Calculated properties

Compound  Symmetry  Case  Functional  Remark  Gallium-69 hyperfine parameter along the principal axis of weakest coupling [MHz]  ⁶⁹Ga principal hyperfine coupling constant (second largest in magnitude) [MHz]  Gallium-69 hyperfine parameter along the principal axis of strongest coupling [MHz]
wurtzite GaN  P63mc  Mn on Ga's site next to interstitial F, charge 0, spin 3/2, about Cs symmetry, nucleus: Ga with 4 N at 1.93 to 1.96 Å, 3.19 Å from the atom with the most spin, mean of 2 alike  HSE06  the isotropic part lacks core polarization  20.3  21.2  22.4